Q: What does DFT-PBEsol give for potassium hexafluorobromate(V) in No. 148?
A: The E_f is -1.59 eV per atom.

Task: estimate the DFT (r2SCAN) result for HfTi4Mn in No. 12.
Answer: E_f -0.03 eV per atom